clean Ru(0001), H2 adsorbed on a full inhibitor layer of aniline (bound by aniline → C6H6N* + ½ H2; 1.9 per nm²), 1.57 nm² surface unit cell by r²SCAN+rVV10 -> shortest hydrogen–ruthenium distance, from the molecule to the surface 1.74 Å, relative lengthening of the adsorbate's most stretched H-H bond on adsorption 19 %, net molecular charge in the adsorbed state (Bader partitioning) -0.03 e